Task: estimate the LC-ωPBE-D3(BJ)/SMD//B3LYP-D4 result for the aqueous cleavage of the Si-O bond of SiF3-OPO(OH)2 (a cluster model of phosphosilicate glass) by water (helped by H3PO4) (1 M etchant, 3 more waters treated explicitly, associative channel) (remark: this method missed its lab check).
Answer: free energy of the product complex with respect to the isolated reactants at 25 °C -30.4 kJ mol⁻¹

Q: What does r2SCAN+rVV10 give for SiHCl3 on clean Si(100)-p(2×2) with buckled dimers (coverage 0.85 × 10¹⁴ cm⁻², molecular state) (remark: at best metastable, as a reacted form is lower in r2SCAN+rVV10)?
A: The sum of the net atomic Bader charges over the adsorbate is -0.02 e and the vacuum-level change caused by the adsorbate is -0.28 eV.

Task: estimate the DFT-r2SCAN result for an In atom (with a share of the trapped electrons; neighbours O at 2.04, 2.10, 2.29 and 2.37 Å; nearest metal Ga at 2.59 Å; 1.54 Å from the defect) at an O vacancy (charge 0; the missing O was bonded to 3 In and 1 Ga; nearest metals In at 1.5 Å, Ga at 1.8 Å, In at 2.6 Å, In at 2.7 Å and Ga at 3.2 Å) in low-density a-InGaZnO4 (ρ = 5.53 g/cm³) (remark: such values missed their lab check, which had only other elements; a learned potential made the glass; includes a lasting rearrangement of the glass).
Answer: indium-115 quadrupolar coupling C_Q 219 MHz and quadrupolar asymmetry 0.78

Task: estimate the CCSD(T)//ωB97X-D3(BJ) result for the CH3⁺ + O2 + 2e⁻ fragmentation channel of gas-phase CH3OO under electron impact (parent molecule: methylperoxyl radical) (remark: not checked against measurements).
Answer: thermochemical reaction threshold ΔE(0 K) 11.10 eV

Task: estimate the rev-vdW-DF2//r2SCAN+rVV10 result for the etch step *MoCl3 + *Cl → MoCl4(g) (the Mo is an adatom, and takes Cl from the terrace) on Mo(110) with 5.4 Cl per nm² on its terrace (1.12 nm² cell) (remark: not checked against measurements; the open-shell product is less sure).
Answer: reaction energy with the separated products as the final state 4.61 eV and desorption energy of the gas-phase product from its most stable adsorbed configuration found 5.21 eV

Q: What does LAK give for orthorhombic NaPd3Si2 (space group Imm2, #44) (r²SCAN meta-GGA geometry, axes labelled b, a, c from longest to shortest)?
A: The Sharvin conductance per unit area through the (111) plane is 0.242 ×10¹⁵ S/m².

Q: What does harmonic transition-state theory on r2SCAN+rVV10//rev-vdW-DF2 give for the step from cyclo[C(CHC)CCHCHCH]* and O* (initial state) to cyclo[C(CHC)CCCHCH]* and OH* (final state) on the Ir(111) facet (remark: the same calculation in rev-vdW-DF2 missed its lab check on barriers)?
A: The lg(kf/s⁻¹) at 200 °C, site-normalised, unit coverages is -2.7, the lg(kf/s⁻¹) at 300 °C, site-normalised, unit coverages is 0.2, the lg(kf/s⁻¹) at 400 °C, site-normalised, unit coverages is 2.3 and the log10 kb (s⁻¹ per site, unit coverages) at 300 °C is 6.2.

Q: What does PBE0-D3(BJ)//ωB97X-D3(BJ) give for the gas-phase dissociative electron attachment e⁻ + Ni(iPr-amd) → Ni + iPr-amd⁻ (iPr-amd: N,N'-diisopropylacetamidinato) (remark: not checked against measurements)?
A: The thermochemical reaction threshold ΔE(0 K) is 1.34 eV.

Task: estimate the r2SCAN with a full core hole result for an O atom (neighbours Ga at 1.82 Å (which has 4 O), Zn at 1.90 Å (4 O), Zn at 1.95 Å (5 O)) in amorphous In-Ga-Zn oxide (In:Ga:Zn = 5:1:6) (defect-free, quenched sample 2, 1 eV broadening, energy scale calibrated to ZnO's measured peak) (remark: such values missed their lab check; a learned potential made the glass).
Answer: photon energy at which the O K-edge absorption cross section first reaches 0.25 Mb 532.13 eV, spectral centroid Ec of the oxygen K-edge absorption in the range 528 to 548 eV 538.71 eV, O K-edge XAS peak position (1st of 3 peaks) 534.5 eV, O K-edge NEXAFS peak energy (2nd peak out of 3) 537.1 eV and O K-edge XAS peak energy E_peak (3rd of 3) 538.5 eV

Task: estimate the transition-state theory on rev-vdW-DF2//r2SCAN+rVV10 result for tricarbonyl(2,3-dimethylbutadiene)ruthenium adsorbed on a full inhibitor layer of trimethoxy(propyl)silane (bound by Si(nPr)(OMe)3 → SiC5H13O2* + CH3O*; 1.7 per nm²), less one molecule per cell, on bare TiN(100) (1.78 nm² cell, gas at 10 Pa) (remark: not checked against measurements; with estimated vibrations).
Answer: log10 of the equilibrium fractional coverage by the intact molecule at 250 °C, ignoring reactions -4.9

Q: What does a collision-limit estimate on ωB97M(2)//PBE0-D3(BJ) give for the gas-phase reaction TaCl5(thf) → TaCl5 + THF (thf: tetrahydrofuran) (remark: not checked against measurements)?
A: The log₁₀ of the upper-bound high-pressure-limit rate coefficient in s⁻¹ at 200 °C is 6.7, the log₁₀ of the upper-bound high-pressure-limit rate coefficient in s⁻¹ at 300 °C is 8.8 and the log₁₀ of the upper-bound high-pressure-limit rate coefficient in s⁻¹ at 400 °C is 10.2.

Task: estimate the r2SCAN-D4//ωB97X-D3(BJ) result for the gas-phase dissociative ionization e⁻ + ZrF4(AsH3) → ZrF4⁺ + AsH3 + 2 e⁻ (remark: not checked against measurements).
Answer: thermochemical reaction threshold ΔE(0 K) 13.73 eV

Task: estimate the r2SCAN+rVV10 result for the etch step (*O)2SiF2 + CHF3(g) → (*O)SiF3 + *OCHF2 (CHF3 breaking the Si-O back bond) on α-quartz SiO2(0001) slab at a geminal hydroxyl coverage of 9.7 OH/nm² (1.44 nm² surface cell).
Answer: zero-point contribution to the activation barrier measured from the adsorbed reactant -0.02 eV, zero-point vibrational energy (ZPVE) contribution to the transition state energy relative to isolated reactants 0.00 eV, zero-point energy correction to the adsorption energy prior to reaction 0.02 eV and zero-point energy correction to the reaction energy relative to the separated reactants 0.06 eV

Task: estimate the DFT-HSE06 result for N-decorated O vacancy near the interface of amorphous Al2O3 on amorphous InGaZnO4 (distance from interface 1 into the amorphous Al2O3: 1.2 Å) (remark: one site in one model).
Answer: total spin moment in charge state +4 1 μ_B, d(N–O), shortest bond of the N atom, q = +4 1.13 angstrom, atomic charge of N in the intrinsic atomic orbital basis, charge state +4 0.16 e and max. Hirshfeld spin per atom (N, q = +4) 0.49 μ_B

Q: What does ωB97M-V/C-PCM//B3LYP-D4 give for the aqueous cleavage of the Hf-O bond of Hf(OH)3-OZr(OH)3 (a cluster model of doped or mixed HfO2) by OH⁻ (hydrolysis reaction, 3 additional explicit waters, etchant concentration 1 mol/L) (remark: this method missed its lab check; the metal has fewer neighbors than in many solids, so may react far more easily than its film; the metal may hold too few waters; ωB97M-V's barriers on metals are below measured ones; forms with a further bridge, which can be much lower, were left out)?
A: The effective activation Gibbs energy at 25 °C (maximum rise above the lowest preceding minimum, reactants included) is 64.0 kJ mol⁻¹ and the log10 k (Eyring, per bond, k in s⁻¹, 25 °C, 1 M etchant) is 1.6.

Q: What does HSE06-D3//r2SCAN+rVV10 give for 3-hexyne adsorbed on hydroxylated anatase TiO2(001), with 4.7 terminal OH per nm² (coverage 0.78 per nm², intact) (remark: not checked against measurements; the real surface's reconstruction is left out)?
A: The adsorption energy (negative if bound) is -0.83 eV.